amorphous HfO2 with 6.7 OH per nm², bis(ethylcyclopentadienyl)ruthenium adsorbed on a full inhibitor layer of (dimethylamino)trimethylsilane (bound by SiMe3(NMe2) + H* → SiC3H9* + C2H7N; 2.5 per nm²), 1.19 nm² cell, gas at 10 Pa | transition-state theory on optB88-vdW//r²SCAN+rVV10 (remark: not checked against measurements; one patch of a glass that a learned potential made; with estimated vibrations) | log10 of the equilibrium fractional coverage of the molecular (non-dissociated) precursor state at 250 °C, ignoring its reactions: -4.0
amorphous SiO2 with 4.1 OH per nm², bis(tert-butylimido)bis(dimethylamido)molybdenum adsorbed on a full inhibitor layer of bis(dimethylamino)dimethylsilane (bound by SiMe2(NMe2)2 + H* → SiC4H12N* + C2H7N; 2.1 per nm²), less one molecule per cell,, 1.45 nm² cell, gas at 10 Pa | transition-state theory on rev-vdW-DF2//r²SCAN+rVV10 (remark: not checked against measurements; one patch of a glass that a learned potential made; the reference layer relaxed to a lower form; the slab has a lower form; with estimated vibrations) | log10 of the equilibrium fractional coverage of the molecular (non-dissociated) precursor state at 250 °C, ignoring its reactions: -8.8
bare W(110) slab, (cyclopentadienyl)tris(dimethylamido)hafnium adsorbed on a full inhibitor layer of butanoic acid (bound by nPrCOOH → C4H7O* + O* + ½ H2; 4.0 per nm²), less one molecule per cell,, 1.48 nm² cell, gas at 10 Pa | transition-state theory on optB88-vdW//r²SCAN+rVV10 (remark: not checked against measurements; with estimated vibrations) | log10 of the equilibrium fractional coverage of the molecular (non-dissociated) precursor state at 250 °C, ignoring its reactions: -4.0
OH-terminated amorphous Al₂O₃ (7.2 OH nm⁻²), (dimethylamino)dimethyl(octyl)silane adsorbed, 2.22 nm² cell, gas at 10 Pa | transition-state theory on HSE06-D3(BJ)//r²SCAN+rVV10 (remark: not checked against measurements; crowded by its periodic images; one patch of a glass that a learned potential made; the slab has a lower form) | log10 of the equilibrium fractional coverage of the molecular (non-dissociated) precursor state at 250 °C, ignoring its reactions: -2.7
amorphous Si₃N₄ with 4.3×10¹⁴ cm⁻² NH₂ and 4.3×10¹⁴ cm⁻² NH, TiCl4 adsorbed on a full inhibitor layer of acetic acid (bound by AcOH + NH2* → C2H3O2* + NH3; 4.3 per nm²), 1.16 nm² cell, gas at 10 Pa | transition-state theory on r²SCAN+rVV10 (remark: not checked against measurements; one patch of a glass that a learned potential made; the slab has a lower form; with estimated vibrations) | log10 of the equilibrium fractional coverage of the molecular (non-dissociated) precursor state at 250 °C, ignoring its reactions: -2.7
bare Ru(0001) slab, tetrakis(dimethylamido)titanium adsorbed, 1.01 nm² cell, gas at 10 Pa | transition-state theory on rev-vdW-DF2//r²SCAN+rVV10 (remark: this method missed its lab check on desorption; crowded by its periodic images) | log10 of the equilibrium fractional coverage of the molecular (non-dissociated) precursor state at 250 °C, ignoring its reactions: 0.0